{"formula": "monoclinic ZrAu6Ag", "sg": "C2/m, #12", "xc": "DFT-r2SCAN", "DOS within ~0.4 eV of EF [states/eV per atom]": 0.375}